Computed values

DD-PBE0 on HSE06 geometries gives Mn substituting for Al in 2H-AlN (charge +2, spin 1, about C3v symmetry, nucleus: Al with 4 N at 1.86 to 1.98 Å, 3.15 Å from the atom with the most spin, mean of 6 alike) (remark: the isotropic part lacks core polarization) an isotropic ²⁷Al hyperfine coupling a of 7.51 MHz and an axial ²⁷Al hyperfine coupling b (A∥ = a + 2b) of 1.00 MHz.